First-principles data

* NaCl-type strontium telluride, -1.6% biaxial strain in the (001) plane: GGA-PBEsol (remark: doubtful) me* 0.32 m₀
* GaB₄N₃P₂ in R3m: GFN1-xTB (tight binding) me* 0.48 m₀